Q: What does r²SCAN+rVV10 give for the reaction Nb-O + H2S → Nb-SH + H-O of one molecule with one Nb-O bond in Nb2O5 with an amorphous structure (at one 2.01 Å bond picked as typical, with the attacked Nb bonded to 5 O, and the leaving O to 2 Nb at an angle of 141° to the bond, in the product) (remark: a learned potential made the glass; the attacked bond doesn't fully break)?
A: The Bader charge on Nb at the site of attack is 2.72 e, the Bader charge on the leaving O atom is -1.26 e, the q_Bader(S of the molecule) is -0.42 e and the net atomic charge of the transferred H from Bader analysis is 0.64 e.